1. TaRuB (space group Pmma), Hf-for-Ta substitution (Hf_Ta) (11-fold site), 1 out of 12: r2SCAN+SOC (remark: doubtful: the cells may differ in a second way, such as a distortion that only some of them made, so their differences needn't come from the stated change) average DOS within approximately ±0.4 eV of the Fermi level 0.437 states/eV per atom
2. Cu3AsS4 (space group P-43m), Co-for-As substitution (Co_As), 1 out of 4: OFR2 average DOS within approximately ±0.4 eV of the Fermi level 0.473 states/eV per atom
3. 2H-MoSSe (space group P6_3mc), freestanding sheet, number of layers: 1: PET-OMat-S+D3(BJ) (machine-learned potential) cleavage energy Ecl 0.55 J/m2
4. MgMn2Zn3Se6 (space group P-62m): BLYP magnetic moment 0.83 μ_B/atom
5. MgScGa(10-10) slab (space group P-62m), 6.0 Å thick: MACE-MPA-0 (machine-learned potential) surface energy per unit area 1.26 J/m2
6. Hf3FeN (space group Cmcm), Al-for-Fe substitution (Al_Fe), 1 out of 6: r2SCAN a-axis length 3.234 Å, b 11.18 Å, cell length c 8.642 Å, ⟨d⟩ from the doped site to its 6 NNs 2.743 Å, relative change in volume per atom 1.356 %
7. Sn2TiO4 (space group P4_2/mbc): HSE06 (remark: doubtful: it includes the strain energy of another functional's geometry) formation energy from the elements -2.07 eV/atom
8. Ti6CN2O3 (space group P-1), neutral vacant Ti site (Va_Ti) (next to 1 C, 2 N and 3 O), 36 atoms/cell: r2SCAN+rVV10 average DOS within approximately ±0.4 eV of the Fermi level 0.371 states/eV per atom
9. BiAlO3 (space group Pnma): HSE06 theoretical min. direct gap 3.699 eV
10. Mg2Au4AgZn (space group P4/mmm), In-for-Mg substitution (In_Mg) (14-fold site), 1 out of 8: PBEsol substitution energy 0.84 eV
11. zinc blende AlSb, Ru-for-Al substitution (Ru_Al), 1 out of 16: r2SCAN a-axis length 6.164 Å, ⟨d⟩ from the doped site to its 4 NNs 2.576 Å, relative change in volume per atom -0.621 %
12. YNi4B (space group P6/mmm): TPSS average DOS within approximately ±0.4 eV of the Fermi level 0.568 states/eV per atom
13. Ti6C5F (space group C2/m): LDA average DOS within approximately ±0.4 eV of the Fermi level 0.326 states/eV per atom
14. PdF5 (space group C2/c), neutral H interstitial (H_i), 36 atoms/cell: r2SCAN+D3(BJ) maximum host-atom displacement 0.383 Å
15. LiSnAs(10-11) slab (space group R-3m), 14.4 Å thick: PBEsol IP 3.73 eV
16. Sr4SbP2 (space group I-42d), As-for-Sb substitution (As_Sb), 1 out of 4: r2SCAN a-axis length 9.514 Å, cell length c 9.402 Å, ⟨d⟩ from the doped site to its 8 NNs 3.262 Å, relative change in volume per atom -1.591 %
17. Pb4SnSe4Te (space group Cm), neutral antisite Pb on the Se sublattice (Pb_Se) (site 2 of 4), vs. pure elements, 30 atoms/cell: HSE06 (remark: doubtful: it includes the strain energy of another functional's geometry) E_form 3.23 eV
18. AgSbSeS2 (space group Cm): AM05 volume 25.6 Å³ per atom
19. TiNbCAs (space group P-3m1): r2SCAN+D3(BJ)-ATM average DOS within approximately ±0.2 eV of the Fermi level 0.242 states/eV per atom
20. Cu2Al2S3Te (space group C2), Sb substituting for Te, 1 in 4: HSE06 (remark: doubtful: it includes the strain energy of another functional's geometry) substitution energy 1.78 eV
21. Y3Pd2 (space group P4/mbm), neutral native Y interstitial (Y_i), Pd-rich case, periodic cell with 30 atoms: HSE06 (remark: doubtful: it includes the strain energy of another functional's geometry) E_form 3.82 eV
22. VPd(110) slab (space group P4/mmm), 3.8 Å thick: PBEsol E_vac − EF 4.50 eV
23. ScB2C (space group Pmma), N-for-C substitution (N_C), 1 out of 8: OFR2 average DOS within approximately ±0.4 eV of the Fermi level 0.244 states/eV per atom
24. BaPd3Ga2 (space group P6/mmm): r2SCAN average DOS within approximately ±0.4 eV of the Fermi level 0.307 states/eV per atom